Calculated properties

r2SCAN predicts that Nd$_2$Ir (Pnnm) has a formation energy of -0.62 eV/atom.
r2SCAN predicts that ScAsSe (P4/nmm) has a formation energy of -1.39 eV/atom.